Simulation summary

conversion of adsorbed Ru(acac)2(CO)2 into adsorbed Ru(acac)2(CO) plus adsorbed CO on Ru(0001) covered beforehand with 12.6 Si per nm², 1.59 nm² cell, acac: acetylacetonate
functional: harmonic transition-state theory on rev-vdW-DF2
remark: this method missed its lab check on clean surfaces' barriers; the surface itself rearranges; an adsorbed state may be short-lived; the layer has a lower arrangement that the search missed; the search may have missed a lower arrangement of the layer; DFT didn't follow the whole path; may be too fast, as any rise to the separated fragments isn't counted
log10 of the forward rate constant in s⁻¹ (200 °C): 1.1
log10 of the forward rate constant in s⁻¹ (300 °C): 3.0
log10 of the forward rate constant in s⁻¹ (400 °C): 4.3

surface reaction CHCHCCHCHCHC_ads → CCHCHCHC_ads + C2H2_ads over Rh(100)
functional: harmonic transition-state theory on optB88-vdW//rev-vdW-DF2
remark: the same calculation in rev-vdW-DF2 missed its lab check on barriers
log10 of the forward rate constant in s⁻¹ (200 °C): 1.3
log10 of the forward rate constant in s⁻¹ (300 °C): 3.4
log10 of the forward rate constant in s⁻¹ (400 °C): 4.9
log10 of the backward rate constant in s⁻¹ (300 °C, per site at unit coverages): 0.9

Ir(C2H4)2(acac)* → Ir(C2H4)2* + acac* on Ir(100), acac: acetylacetonate
functional: harmonic transition-state theory on RPBE//rev-vdW-DF2
remark: it probably has a faster way to split; DFT didn't follow the whole path
log10 of the forward rate constant in s⁻¹ (200 °C): 11.5
log10 of the forward rate constant in s⁻¹ (300 °C): 11.9
log10 of the forward rate constant in s⁻¹ (400 °C): 12.1
log10 of the reaction probability per collision from the gas (300 °C): -2.0

CHC* → C2* + H* on Al/Cu-terminated θ-CuAl2(101)
functional: harmonic transition-state theory on optB88-vdW//rev-vdW-DF2
remark: the same calculation in rev-vdW-DF2 missed its lab check on barriers; the surface itself rearranges
log10 of the forward rate constant in s⁻¹ (200 °C): 0.1
log10 of the forward rate constant in s⁻¹ (300 °C): 2.4
log10 of the forward rate constant in s⁻¹ (400 °C): 4.1
log10 of the backward rate constant in s⁻¹ (300 °C, per site at unit coverages): 5.3

Co(CH2CHCH2)(CO)3* → Co(CH2CHCH)(CO)3* + H* step on Si-terminated CoSi2(111) at a CH3 precoverage of 5.4 nm⁻², surface cell area 1.49 nm²
functional: harmonic transition-state theory on r²SCAN+rVV10//rev-vdW-DF2
remark: the same calculation in rev-vdW-DF2 missed its lab check on clean surfaces' barriers; the surface itself rearranges; may be too fast, as any rise to the separated fragments isn't counted
log10 of the forward rate constant in s⁻¹ (200 °C): 0.5
log10 of the forward rate constant in s⁻¹ (300 °C): 2.7
log10 of the forward rate constant in s⁻¹ (400 °C): 4.2

MoI4(ads) → MoI3(ads) + I(ads) on Mo(110) at a B precoverage of 23.2 nm⁻², surface cell area 1.12 nm²
functional: harmonic transition-state theory on r²SCAN+rVV10//rev-vdW-DF2
remark: the same calculation in rev-vdW-DF2 missed its lab check on clean surfaces' barriers; the saddle is mainly another motion than the bond's breaking; may be too fast, as any rise to the separated fragments isn't counted
log10 of the forward rate constant in s⁻¹ (200 °C): 11.3
log10 of the forward rate constant in s⁻¹ (300 °C): 11.4
log10 of the forward rate constant in s⁻¹ (400 °C): 11.5
log10 of the reaction probability per collision from the gas (300 °C): 0.0

reaction AlH3(N(CH3)3)* → AlH3* + N(CH3)3* on Al/Ni-terminated NiAl(110) precovered with 3.7 (Cp) per nm², surface cell area 1.64 nm²
functional: harmonic transition-state theory on RPBE//rev-vdW-DF2
remark: the layer rearranges into a higher form than its reference, and a lower one may exist; only an estimate, as no saddle converged; may be too fast, as any rise to the separated fragments isn't counted; the reactant is unbound in this method, so this means little
log10 of the forward rate constant in s⁻¹ (200 °C): 12.2
log10 of the forward rate constant in s⁻¹ (300 °C): 12.6

step MoF2* + H* → MoF* + HF* on tetragonal MoSi2(110) terminated by Mo/Si
functional: harmonic transition-state theory on RPBE//rev-vdW-DF2
remark: the saddle is only one stage's, and another may be higher; DFT didn't follow the whole path
log10 of the forward rate constant in s⁻¹ (200 °C, per site at unit coverages): 2.4
log10 of the forward rate constant in s⁻¹ (300 °C, per site at unit coverages): 4.4
log10 of the forward rate constant in s⁻¹ (400 °C, per site at unit coverages): 5.8
log10 of the backward rate constant in s⁻¹ (300 °C, per site at unit coverages): 12.1

Ni(tmeda)Cl2* + AlCl3* → Ni(tmeda)Cl* + AlCl4* over Al-terminated Ni2Al3(10-11), tmeda: tetramethylethylenediamine
functional: harmonic transition-state theory on rev-vdW-DF2
remark: this method missed its lab check on barriers; the path may rise further; a much lower path may exist; only an estimate, as no saddle converged
log10 of the forward rate constant in s⁻¹ (200 °C, per site at unit coverages): -4.8
log10 of the forward rate constant in s⁻¹ (300 °C, per site at unit coverages): -1.9
log10 of the forward rate constant in s⁻¹ (400 °C, per site at unit coverages): 0.1
log10 of the backward rate constant in s⁻¹ (300 °C, per site at unit coverages): -0.5

the reaction Ru(chd)* → Ru(cyclo[CH2CHCHCHCHCH])* + H* on Al/Ru-terminated RuAl(110), chd: 1,3-cyclohexadiene
functional: harmonic transition-state theory on rev-vdW-DF2
remark: this method missed its lab check on barriers; the barrier may be too low, as DFT didn't follow the whole path
log10 of the forward rate constant in s⁻¹ (200 °C): 9.7
log10 of the forward rate constant in s⁻¹ (300 °C): 10.3
log10 of the forward rate constant in s⁻¹ (400 °C): 10.7